Calculated properties

Mg$_{2}$Si$_{2}$AsP$_{3}$ (C2) was studied in GGA-PBEsol, where its bulk modulus equals 72 GPa. Within GGA-PBEsol, Li$_{2}$InGaS$_{4}$ (I-4) is found to have a bulk modulus of 43 GPa. Within PET-OMat-S (machine-learned potential), La$_{2}$YRu$_{3}$Si$_{6}$ (C2/m) is found to have a bulk modulus of 113 GPa. Sc$_{3}$PdGa$_{3}$Ge$_{2}$ (P-62m) was studied in SevenNet-0 (machine-learned potential), where its bulk modulus equals 90 GPa. LaWF$_{6}$ (Fm-3m) was studied in GGA-PBEsol, where its bulk modulus equals 80 GPa. Within PET-MAD-S 1.6 (machine-learned potential), Li$_{6}$BiSb (Pmmn) ((2,2) superlattice) is found to have a bulk modulus of 30 GPa. PbSiS2Se2 (C2) was studied in PET-OMAD-S (machine-learned potential), where its bulk modulus equals 12 GPa. Within MACE-MPA-0 (machine-learned potential), Ti$_{2}$Ag$_{2}$C (R-3m) is found to have a bulk modulus of 104 GPa.